DFT results

crystal	system	functional	remark	result
the reaction CCHCHCHC* → CHCHC* + CHC* on Al-terminated Al3Ta(110)	-	harmonic transition-state theory on r2SCAN+rVV10//rev-vdW-DF2	the same calculation in rev-vdW-DF2 missed its lab check on barriers	log10 of the rate constant of the forward reaction in s⁻¹ at 200 °C -4.3; log10 of the rate constant of the forward reaction in s⁻¹ at 300 °C -1.3; log10 of the rate constant of the forward reaction in s⁻¹ at 400 °C 0.9; log10(k_rev/s⁻¹) at 300 °C, per site at unit coverages 2.3
reaction SiN(CH₃)₂* + H* → HN(CH₃)₂* + Si* on Si-terminated Mo₃Si(110)	-	harmonic transition-state theory on RPBE//rev-vdW-DF2	-	log10 of the forward rate constant in site⁻¹ s⁻¹ at 200 °C and unit coverages 1.6; log10 of the forward rate constant in site⁻¹ s⁻¹ at 300 °C and unit coverages 3.7; log10 of the forward rate constant in site⁻¹ s⁻¹ at 400 °C and unit coverages 5.2; log10(k_rev/s⁻¹) at 300 °C, per site at unit coverages 0.6
AlH₃F* + WOF₃* → WHOF₃* + AlH₂F* on W(110)	-	harmonic transition-state theory on RPBE//rev-vdW-DF2	the saddle is only one stage's, and another may be higher; DFT didn't follow the whole path	log10 of the forward rate constant in site⁻¹ s⁻¹ at 200 °C and unit coverages -2.3; log10 of the forward rate constant in site⁻¹ s⁻¹ at 300 °C and unit coverages 0.4; log10 of the forward rate constant in site⁻¹ s⁻¹ at 400 °C and unit coverages 2.3; log10(k_rev/s⁻¹) at 300 °C, per site at unit coverages 6.8
decomposition of surface-bound BH₂ to surface-bound BH and hydrogen adatom on Ni(111)	-	harmonic transition-state theory on rev-vdW-DF2	this method missed its lab check on barriers	log10 of the rate constant of the forward reaction in s⁻¹ at 200 °C 12.4; log10 of the rate constant of the forward reaction in s⁻¹ at 300 °C 12.6; log10 of the rate constant of the forward reaction in s⁻¹ at 400 °C 12.7; log10(k_rev/s⁻¹) at 300 °C, per site at unit coverages 10.5
reaction Ru(tmm)(CO)3* → Ru(CH2C(CH)CH2)(CO)3* + H* on Ru(0001) precovered with 3.1 tmm per nm²	1.59 nm² cell, tmm: trimethylenemethane	harmonic transition-state theory on rev-vdW-DF2	this method missed its lab check on clean surfaces' barriers; may be too fast, as any rise to the separated fragments isn't counted	log10 of the rate constant of the forward reaction in s⁻¹ at 200 °C 1.4; log10 of the rate constant of the forward reaction in s⁻¹ at 300 °C 2.9; log10 of the rate constant of the forward reaction in s⁻¹ at 400 °C 4.0; log10 of the reactive sticking coefficient at 300 °C, neglecting site blocking by the layer -10.4
surface reaction COOH(a) → CO(a) + OH(a) over Al-terminated TiAl(110) (γ phase)	-	harmonic transition-state theory on rev-vdW-DF2	this method missed its lab check on barriers	log10 of the rate constant of the forward reaction in s⁻¹ at 200 °C 12.8; log10 of the rate constant of the forward reaction in s⁻¹ at 300 °C 12.8; log10 of the rate constant of the forward reaction in s⁻¹ at 400 °C 12.9; log10(k_rev/s⁻¹) at 300 °C, per site at unit coverages -0.1
Al(N(CH₃)₂)I2* → Al(N(CH₃)₂)I* + I* on the Al/Sc-terminated Al₃Sc(111) surface	-	harmonic transition-state theory on RPBE//rev-vdW-DF2	-	log10 of the rate constant of the forward reaction in s⁻¹ at 200 °C 11.1; log10 of the rate constant of the forward reaction in s⁻¹ at 300 °C 11.3; log10 of the rate constant of the forward reaction in s⁻¹ at 400 °C 11.5; log10(k_rev/s⁻¹) at 300 °C, per site at unit coverages 9.3; log10 of the reactive uptake coefficient per gas-surface collision at T = 300 °C 0.0
TiSi₂(131) surface step CH₃CCH₃(ad) → CH₃CCH₂(ad) + H(ad) (Strukturbericht C54, Si/Ti-terminated, cell edges a < b < c)	-	harmonic transition-state theory on RPBE//rev-vdW-DF2	-	log10 of the rate constant of the forward reaction in s⁻¹ at 200 °C 9.1; log10 of the rate constant of the forward reaction in s⁻¹ at 300 °C 9.8; log10 of the rate constant of the forward reaction in s⁻¹ at 400 °C 10.3; log10(k_rev/s⁻¹) at 300 °C, per site at unit coverages 10.8
reaction Rh(acac)(CO)2* + O* → Rh(CH3C(O)CHC(CH2)O)(CO)2* + OH* on Rh(111) precovered with 7.6 O per nm²	1.57 nm² cell, acac: acetylacetonate	harmonic transition-state theory on optB88-vdW//rev-vdW-DF2	the same calculation in rev-vdW-DF2 missed its lab check on clean surfaces' barriers; the layer rearranges into a higher form than its reference, and a lower one may exist; the search may have missed a lower arrangement of the layer; may be too fast, as any rise to the separated fragments isn't counted	log10 of the forward rate constant in site⁻¹ s⁻¹ at 200 °C and unit coverages 3.2; log10 of the forward rate constant in site⁻¹ s⁻¹ at 300 °C and unit coverages 4.8; log10 of the forward rate constant in site⁻¹ s⁻¹ at 400 °C and unit coverages 5.9
scission of SiH₂Cl₂* into SiH₂Cl* and Cl* on the (011) face of IrSi terminated by Si (axes b < a < c)	-	harmonic transition-state theory on optB88-vdW//rev-vdW-DF2	the same calculation in rev-vdW-DF2 missed its lab check on barriers; no saddle was found on the path; further bonds break past the saddle	log10 of the rate constant of the forward reaction in s⁻¹ at 200 °C 13.0; log10 of the rate constant of the forward reaction in s⁻¹ at 300 °C 13.1; log10 of the rate constant of the forward reaction in s⁻¹ at 400 °C 13.1; log10(k_rev/s⁻¹) at 300 °C, per site at unit coverages 0.0; log10 of the reactive uptake coefficient per gas-surface collision at T = 300 °C 0.0
elementary step SiCl₂SiCl₃* → SiCl₃* + SiCl₂* over the Si termination of hexagonal MoSi₂(101̄1)	-	harmonic transition-state theory on RPBE//rev-vdW-DF2	-	log10 of the rate constant of the forward reaction in s⁻¹ at 200 °C 7.0; log10 of the rate constant of the forward reaction in s⁻¹ at 300 °C 8.0; log10 of the rate constant of the forward reaction in s⁻¹ at 400 °C 8.6; log10(k_rev/s⁻¹) at 300 °C, per site at unit coverages 1.3
reaction Ta((CH3)3CN)(N(CH3)2)2* → Ta(N(CH3)2)2* + (CH3)3CN* on Si-terminated TaSi2(10-12)	-	harmonic transition-state theory on rev-vdW-DF2	this method missed its lab check on barriers	log10 of the rate constant of the forward reaction in s⁻¹ at 200 °C -1.6; log10 of the rate constant of the forward reaction in s⁻¹ at 300 °C 0.9; log10 of the rate constant of the forward reaction in s⁻¹ at 400 °C 2.7; log10(k_rev/s⁻¹) at 300 °C, per site at unit coverages -1.9